DFT-r2SCAN predicts that orthorhombic IrCuAl2 (Cmme) has a permittivity at 633 nm (ε1) of 17 and a permittivity at 633 nm (ε2) of 27.

DFT-r2SCAN predicts that TiTaW3 (Cm) has a permittivity at 633 nm (ε1) of -1.4 and a permittivity at 633 nm (ε2) of 24.